First-principles data

With r²SCAN+rVV10, we obtain for AgOF2 (C2) an intralayer electron effective mass of 10 m0, a density of states effective mass for electrons of 14 m0, a N_c at room temperature of 1.4e+21 cm⁻³, an energy of the next same-spin conduction band above the lowest conduction band of 0.15 eV, a hole effective mass m_p* of 25 m0 and an in-plane hole effective mass of 17 m0.
Calculations on YMg₃Al₈ (P3m1) with r²SCAN yield a mean net atomic charge of Y from Bader analysis of 1.37 e, a mean net atomic charge of Mg from Bader analysis of 1.52 e and a mean net atomic charge of Al from Bader analysis of -0.74 e.